Calculated properties

DFT-r2SCAN predicts that a Zn atom (bonded to 5 O; 2.83 Å from the defect) at interstitial H (charge -1; as H on metal; nearest metals Zn at 1.7 Å, In at 1.8 Å, Zn at 2.7 Å, Zn at 2.8 Å and Zn at 2.8 Å) in amorphous In-Zn-O with In:Zn = 1:1 (remark: not checked against measurements; a learned potential made the glass; usually not the lowest form at this charge; without the cell's charged background, about 0.2 eV higher per unit of positive charge; with the core hole its sign may differ) has an initial-state Zn 1s binding-energy shift (relative to its element's mean in the defect-free film) of -0.11 eV and an initial-state Zn 1s binding-energy shift (relative to the same atom without the defect) of -0.01 eV. DFT-r2SCAN gives a Zn atom (bonded to 4 O; 2.58 Å from the defect) at interstitial H (charge +1; as a hydroxyl; nearest metals Ga at 2.3 Å, Ga at 2.4 Å, Zn at 2.6 Å, Zn at 2.6 Å and Ga at 2.9 Å) in non-crystalline InGaZnO$_{4}$ (remark: not checked against measurements; a learned potential made the glass; without the cell's charged background, about 0.2 eV higher per unit of positive charge; with the core hole its sign may differ) an initial-state Zn 1s binding-energy shift (relative to its element's mean in the defect-free film) of 0.54 eV and an initial-state Zn 1s binding-energy shift (relative to the same atom without the defect) of 0.17 eV. DFT-r2SCAN gives a Zn atom (neighbours O at 1.94, 1.96 and 2.03 Å; H at 1.72 Å; nearest metal Zn at 2.67 Å; 1.72 Å from the defect) at an O vacancy holding one H (charge -1; as H on metal; the missing O was bonded to 4 Zn; nearest metals Zn at 1.4 Å, Zn at 1.6 Å, Zn at 1.8 Å, Zn at 2.2 Å and Zn at 3.6 Å) in amorphous Ga-Zn-O with Ga:Zn = 1:5 (remark: not checked against measurements; a learned potential made the glass; metals trap two of the electrons, and in HSE06 such forms are almost never as stable as charge +1; without the cell's charged background, about 0.2 eV higher per unit of positive charge; with the core hole its sign may differ) an initial-state Zn 1s binding-energy shift (relative to its element's mean in the defect-free film) of 0.78 eV and an initial-state Zn 1s binding-energy shift (relative to the same atom without the defect) of 0.60 eV. DFT-r2SCAN gives a Zn atom (bonded to 4 O; to 5 O without the defect; 2.54 Å from the defect) at an O vacancy holding one H (charge +1; as H on metal; the missing O was bonded to 2 In, 1 Ga and 1 Zn; nearest metals Ga at 2.0 Å, In at 2.3 Å, In at 2.5 Å, Zn at 2.5 Å and In at 3.4 Å) in amorphous In-Ga-Zn-O (In:Ga:Zn = 5:1:3) (remark: not checked against measurements; a learned potential made the glass; without the cell's charged background, about 0.2 eV higher per unit of positive charge; with the core hole its sign may differ) an initial-state Zn 1s binding-energy shift (relative to its element's mean in the defect-free film) of 0.53 eV and an initial-state Zn 1s binding-energy shift (relative to the same atom without the defect) of 0.50 eV. DFT-r2SCAN gives a Zn atom (bonded to 4 O and 1 H; to 5 O without the defect; 1.86 Å from the defect) at an O vacancy holding one H (charge +1; as H on metal; the missing O was bonded to 1 In and 3 Zn; nearest metals Zn at 1.9 Å, Zn at 1.9 Å, Zn at 1.9 Å, In at 2.4 Å and Zn at 3.4 Å) in amorphous In-Ga-Zn oxide (In:Ga:Zn = 1:1:4) (remark: not checked against measurements; a learned potential made the glass; without the cell's charged background, about 0.2 eV higher per unit of positive charge; with the core hole its sign may differ) an initial-state Zn 1s binding-energy shift (relative to its element's mean in the defect-free film) of 0.74 eV and an initial-state Zn 1s binding-energy shift (relative to the same atom without the defect) of 0.75 eV. DFT-r2SCAN gives a Zn atom (bonded to 4 O; 3.41 Å from the defect) at interstitial H (charge -1; as a hydroxyl; nearest metals Ga at 2.3 Å, Ga at 2.4 Å, Zn at 2.6 Å, Zn at 2.6 Å and Zn at 2.6 Å) in amorphous In-Ga-Zn-O (In:Ga:Zn = 2:1:1) (remark: not checked against measurements; a learned potential made the glass; it may ionize in a larger cell; metals trap two of the electrons, and in HSE06 such forms are almost never as stable as charge +1; without the cell's charged background, about 0.2 eV higher per unit of positive charge; with the core hole its sign may differ) an initial-state Zn 1s binding-energy shift (relative to its element's mean in the defect-free film) of -0.29 eV and an initial-state Zn 1s binding-energy shift (relative to the same atom without the defect) of 0.17 eV. DFT-r2SCAN predicts that a Zn atom (bonded to 3 O and 1 H; to 4 O without the defect; 1.71 Å from the defect) at an O vacancy holding one H (charge +1; as H on metal; the missing O was bonded to 1 Ga and 3 Zn; nearest metals Zn at 1.7 Å, Zn at 1.9 Å, Zn at 2.1 Å, Ga at 2.7 Å and In at 3.5 Å) in amorphous In-Ga-Zn oxide (In:Ga:Zn = 1:2:1) (remark: not checked against measurements; a learned potential made the glass; without the cell's charged background, about 0.2 eV higher per unit of positive charge; with the core hole its sign may differ) has an initial-state Zn 1s binding-energy shift (relative to its element's mean in the defect-free film) of 0.36 eV and an initial-state Zn 1s binding-energy shift (relative to the same atom without the defect) of 0.58 eV. DFT-r2SCAN predicts that a Zn atom (bonded to 4 O; 3.74 Å from the defect) at an O vacancy (charge +2; the missing O was bonded to 3 In; nearest metals In at 2.1 Å, In at 2.6 Å, In at 3.4 Å, In at 3.5 Å and In at 3.5 Å) in amorphous In-Zn-O with In:Zn = 2:1 (remark: not checked against measurements; a learned potential made the glass; without the cell's charged background, about 0.2 eV higher per unit of positive charge; with the core hole its sign may differ) has an initial-state Zn 1s binding-energy shift (relative to its element's mean in the defect-free film) of 0.00 eV and an initial-state Zn 1s binding-energy shift (relative to the same atom without the defect) of 0.07 eV.